Within PBEsol, a La2WMoC3(010) slab (space group Cm, #8) (3.4 Å thick film) is found to have a surface energy of 1.75 J/m².
CaCu2GeSe4 (space group I-42m) was studied in PET-MAD-S 1.6 (machine-learned potential), where its energy of formation equals -0.74 eV per atom.
Within MS0, Li2RaGeTe2Se2 (space group Fmm2) is found to have a hole mass (harmonic mean over directions) of 0.808 m_e.
Within PBEsol, the (001) surface of YRe4Si2 (space group P42/mnm) (8.2 Å film) is found to have a density of states within about 0.2 eV of the Fermi level of 0.653 states/eV per atom.
Within HSE06, In3GaSbAs3 (space group Pm, #6) is found to have an energy of formation of -0.24 eV per atom.
Neutral C in an interstitial position in ScMnGe (space group P31m, #157) (periodic cell with 27 atoms) was studied in PBEsol, where its density of states within about 0.4 eV of the Fermi level equals 0.637 states/eV per atom, its spin polarisation near the Fermi level equals -24.98 %, its net spin moment of the cell equals 16.63 μB and its largest spin moment on one atom equals 2.403 μB.
Sr2TaNbN2O4 (space group I4, #79) was studied in TPSSh, where its volume equals 13.3 Å³ per atom.
a Cu7Al3(100) slab (space group C2/m, #12) (19.2 Å thick film) was studied in LDA, where its density of states within about 0.2 eV of the Fermi level equals 0.299 states/eV per atom.
Within HSE06, Cd3Zn13Au2Se12Te6 (space group P1, #1) (two dopants in close proximity) is found to have a calculated widest gap near the Fermi level of 1.023 eV and a calculated gap between filled and empty levels of 0.619 eV.
WMo4S5Se5 (space group Cm) was studied in r²SCAN+D3(BJ), where its calculated smallest direct gap equals 1.422 eV.
Within HSE06, a Hf-for-Y substitution in YRh3Cu2 (space group P6/mmm, #191) (substitution level 1/6) (remark: doubtful: it relaxed to a cell whose proportions differ from the given one's by over 8%) is found to have a substitution energy of -2.90 eV.
Within PBEsol, Si3C (space group P-6m2, #187) is found to have an energy of formation of 0.39 eV per atom.